the gas-phase dissociation Me2CO → CH3CO + CH3 (parent molecule: acetone) was studied in PBE0-D3(BJ)//ωB97X-D3(BJ) (remark: not checked against measurements), where its bond dissociation energy at 0 K equals 3.52 eV.

Within harmonic transition-state theory on r²SCAN+rVV10//rev-vdW-DF2, the splitting of adsorbed cyclo[CH(SiCl2)CHCHCHCH] into surface-bound cyclopentadienyl and SiCl2 on the silicon-terminated (210) face of TiSi (lattice constants b < c < a) (remark: the same calculation in rev-vdW-DF2 missed its lab check on barriers; the saddle has no imaginary mode on a rigid slab; the saddle is mainly another motion than the bond's breaking) is found to have a log10 of the forward rate constant in s⁻¹ (200 °C) of 7.6, a log10 of the forward rate constant in s⁻¹ (300 °C) of 8.3, a log10 of the forward rate constant in s⁻¹ (400 °C) of 8.8 and a log10 of the backward rate constant in s⁻¹ (300 °C, per site at unit coverages) of 6.9.

Within r²SCAN+rVV10//rev-vdW-DF2, the reaction Si2H6* → 2 SiH3* on Si-terminated tetragonal MoSi2(112) precovered with 12.1 O per nm² (simulation cell of 1.24 nm² in the surface plane) (remark: the same calculation in rev-vdW-DF2 missed its lab check on clean surfaces' barriers; the surface itself rearranges; the layer has a lower arrangement that the search missed; the layer rearranges into a lower form than its reference; may include a further rebuilding of the surface; only an estimate, as no saddle converged) is found to have an activation barrier from the adsorbed reactant of 2.18 eV and a reverse activation barrier from the separately adsorbed products of 2.43 eV.

Within r²SCAN with spin–orbit coupling, C14 Laves phase KPb2 (after r2SCAN structural relaxation) is found to have a product ρλ of resistivity and mean free path (constant mean free path, along a) of 28.2 ×10⁻¹⁶ Ω m², a product ρλ of resistivity and mean free path (constant mean free path, along c) of 25.8 ×10⁻¹⁶ Ω m² and a product ρλ of resistivity and mean free path (constant mean free path, from the conductivity's mean over directions) of 27.4 ×10⁻¹⁶ Ω m².

Ir on Al's site in alpha-Al2O3 in R-3c was studied in HSE06 (remark: this charge state isn't settled), where its distance from the Ir atom to its nearest neighbour, O (charge +3) equals 1.87 Å, its displacement of the Ir atom from the lattice site (charge +3) equals 0.09 Å, its distance from the Ir atom to its nearest neighbour, O (charge +2) equals 1.87 Å, its displacement of the Ir atom from the lattice site (charge +2) equals 0.08 Å, its distance from the Ir atom to its nearest neighbour, O (charge +1) equals 1.96 Å and its displacement of the Ir atom from the lattice site (charge +1) equals 0.07 Å.

An O atom (bonded to 3 In and 1 Ga; 3.04 Å from the defect) at interstitial H (charge -1; as H on metal; nearest metals In at 1.8 Å, In at 2.2 Å, In at 2.5 Å, In at 3.0 Å and In at 3.2 Å) in indium gallium oxide (amorphous, 2 In per 1 Ga) was studied in r²SCAN (remark: such values missed their lab check; a learned potential made the glass; usually not the lowest form at this charge; includes a lasting rearrangement of the glass), where its quadrupole coupling C_Q of ¹⁷O equals 3.02 MHz and its field-gradient asymmetry η equals 0.33.

polar orthorhombic (Pca21) HfO2 with Sr on 3.12% of the cation sites and compensating vacancies on 1.56% of the O sites ((111) film at -2% biaxial strain, one quasi-random Hf31SrO63 cell, lowest unconstrained path found for polarization reversal in 32 formula units) was studied in r²SCAN+rVV10, where its volume per cation site (at the transition state) equals 32.88 Å³ and its calculated band gap (at the transition state) equals 4.26 eV.

the gas-phase reaction GaMeF2 → GaMeF + F was studied in a collision-limit estimate on CCSD(T)//PBE0-D3(BJ) (remark: not checked against measurements), where its log10 of an upper bound on the high-pressure rate constant in s⁻¹ (200 °C) equals -42.2, its log10 of an upper bound on the high-pressure rate constant in s⁻¹ (300 °C) equals -31.9 and its log10 of an upper bound on the high-pressure rate constant in s⁻¹ (400 °C) equals -24.6.

Within HSE06 (relaxed in HSE06) + transition-state theory with r²SCAN prefactors, hydrogen interstitial (H_i) in a-In-Ga-Zn-O with In:Ga:Zn = 2:1:2 (averaged over sites) (remark: a learned potential made the glass; not checked against measurements) is found to have a log10 of the lowest-barrier hop's rate per second (charge +1, the proton moves to another O, at 100 °C) of 4.1, a log10 of the lowest-barrier hop's rate per second (charge +1, the proton moves to another O, at 250 °C) of 6.7 and a log10 of the lowest-barrier hop's rate per second (charge +1, the proton moves to another O, at 400 °C) of 8.0.

Within HSE06, H_O in monoclinic HfO2 (4e site, 3 Hf + 1 O neighbors, mean distance 2.19 Å) (remark: a charge may not be stable; the host's gap may be too narrow; this method missed its lab check) is found to have a transition level above valence band (+1/0) of 5.26 eV, a transition level below conduction band (+1/0) of 0.42 eV, a transition level above valence band (0/-1) of 5.41 eV and a transition level below conduction band (0/-1) of 0.27 eV.

the Li–Ar pair (neutral atoms, isolated) (lowest electronic state found, relative to the separated-atom limit) was studied in scalar-relativistic PBE0 (remark: not checked against measurements), where its interaction energy (1.2 Å apart) equals 11.92 eV, its interaction energy (1.3 Å apart) equals 7.979 eV, its interaction energy (1.4 Å apart) equals 5.315 eV, its interaction energy (1.5 Å apart) equals 3.534 eV, its interaction energy (1.6 Å apart) equals 2.355 eV and its interaction energy (1.8 Å apart) equals 1.072 eV.

[Zn(CH2N5)(H2O)5]+ in water (octahedral, singlet, ligand bound by 1 ring N; ligand, in any protonation state: 5-aminotetrazolate) was studied in B3LYP-D4/C-PCM with no outer waters, where its bond length from Zn to the ligand's ring N equals 2.068 Å, its shortest bond length from Zn to water equals 2.122 Å and its longest bond length from Zn to water equals 2.182 Å.